| compound | symmetry | method | electronic contribution to the dielectric constant from r2SCAN |
|---|---|---|---|
| BiScO₃ (bismuth scandate) | C2/c, No. 15 | DFT (r2SCAN) | 5.27 |